Computed values

Calculations on Ca2Rh5Ge4 (space group Fmmm) with r2SCAN meta-GGA yield an E_form of -0.75 eV/atom. Calculations on MgPd15Cu4 (space group #123) with r2SCAN meta-GGA yield an E_form of -0.14 eV/atom. Calculations on Ac2HgOsO8 (space group #12) with r2SCAN meta-GGA yield an E_form of -2.07 eV/atom. Calculations on Mn8Co (space group #139) with r2SCAN meta-GGA yield an E_form of -0.04 eV/atom. Calculations on C12H15NO2 (space group #4) with r²SCAN+rVV10 yield an E_form of -0.21 eV/atom. With r2SCAN meta-GGA, we obtain for Ce3ThPu2P6 (space group C2/m) an E_form of -1.69 eV/atom. With r²SCAN+rVV10, we obtain for Fr3Rb5H8 (space group #166) an E_form of -0.25 eV/atom. Calculations on C17H13N3O (space group P-1) with r²SCAN+rVV10 yield an E_form of 0.01 eV/atom.